DFT results

Formula; Symmetry; Functional; Result
Sr8Ni3N8; C2/m, #12; r²SCAN; "mean Bader basin volume V_Bader of Sr 18.9 Å^3; mean Bader basin volume V_Bader of Ni 18.5 Å^3; mean Bader basin volume V_Bader of N 18.4 Å^3"
VNiPt4; C2/m, #12; r²SCAN; "mean Bader basin volume V_Bader of V 9.0 Å^3; mean Bader basin volume V_Bader of Ni 10.3 Å^3; mean Bader basin volume V_Bader of Pt 16.5 Å^3"
K2U2ZrSe6; C2/m, #12; r²SCAN+rVV10; "mean Bader basin volume V_Bader of K 22.0 Å^3; mean Bader basin volume V_Bader of U 22.0 Å^3; mean Bader basin volume V_Bader of Zr 14.3 Å^3; mean Bader basin volume V_Bader of Se 37.9 Å^3"
MgTiPt4Zn2; P4/mmm, #123; r²SCAN; "mean Bader basin volume V_Bader of Mg 4.9 Å^3; mean Bader basin volume V_Bader of Ti 8.9 Å^3; mean Bader basin volume V_Bader of Pt 20.8 Å^3; mean Bader basin volume V_Bader of Zn 10.8 Å^3"
Tl2Pb3ZrSe6; C2/m, #12; r²SCAN+rVV10; "mean Bader basin volume V_Bader of Tl 28.5 Å^3; mean Bader basin volume V_Bader of Pb 26.8 Å^3; mean Bader basin volume V_Bader of Zr 14.4 Å^3; mean Bader basin volume V_Bader of Se 31.8 Å^3"
Y3Ir2Sn3; Cmcm, #63; r²SCAN; "mean Bader basin volume V_Bader of Y 16.3 Å^3; mean Bader basin volume V_Bader of Ir 28.5 Å^3; mean Bader basin volume V_Bader of Sn 26.2 Å^3"
C16H4F10N4; P-1, #2; r²SCAN+rVV10; "mean Bader basin volume V_Bader of C 7.6 Å^3; mean Bader basin volume V_Bader of H 5.8 Å^3; mean Bader basin volume V_Bader of N 15.5 Å^3; mean Bader basin volume V_Bader of F 14.3 Å^3"
RbSr2Cr2F11; I4/mmm, #139; r²SCAN+U; "mean Bader basin volume V_Bader of Rb 27.3 Å^3; mean Bader basin volume V_Bader of Sr 16.2 Å^3; mean Bader basin volume V_Bader of Cr 7.4 Å^3; mean Bader basin volume V_Bader of F 14.4 Å^3"
CuPdPuO6; P-1; r²SCAN+U; "mean Bader basin volume V_Bader of Cu 9.8 Å^3; mean Bader basin volume V_Bader of Pd 11.0 Å^3; mean Bader basin volume V_Bader of Pu 13.8 Å^3; mean Bader basin volume V_Bader of O 12.1 Å^3"
Cs4Zn2PbSn; Amm2, #38; r²SCAN; "mean Bader basin volume V_Bader of Cs 44.9 Å^3; mean Bader basin volume V_Bader of Zn 33.2 Å^3; mean Bader basin volume V_Bader of Pb 56.5 Å^3; mean Bader basin volume V_Bader of Sn 55.2 Å^3"
Zr6Pd5Au; C2/m; r²SCAN; "mean Bader basin volume V_Bader of Zr 14.8 Å^3; mean Bader basin volume V_Bader of Pd 21.7 Å^3; mean Bader basin volume V_Bader of Au 24.1 Å^3"
Cs4P3; Cmcm, #63; r²SCAN+rVV10; "mean Bader basin volume V_Bader of Cs 37.8 Å^3; mean Bader basin volume V_Bader of P 34.8 Å^3"